orthorhombic Cs1 F5 Pd2 in Imma by r2SCAN => rms atomic displacement of cesium per Cartesian direction at 298 K 0.155 Å, rms atomic displacement of palladium per Cartesian direction at 298 K 0.108 Å, rms atomic displacement of fluorine per Cartesian direction at 298 K 0.151 Å
orthorhombic Fe2 K3 O4 in Fdd2, temp. 300 K by r²SCAN+U => wavenumber below which modes carry 50% of the heat in a polycrystal with 100 nm grains 65 cm^-1, wavenumber below which modes carry 90% of the heat in a polycrystal with 100 nm grains 167 cm^-1
orthorhombic ordered Ga0.2Al0.8Sb in Imm2 by r²SCAN and r²SCAN+rVV10 => largest linear electro-optic coefficient 2.85 pm/V, largest EO figure of merit n³r 103 pm/V, largest n³r divided by the dielectric constant along the field 8.44 pm/V
trigonal Bi1 Ga1 O6 Te1 in P312 by r2SCAN (remark: without LO-TO splitting) => maximum zone-center phonon frequency (no LO-TO splitting) 705 cm^-1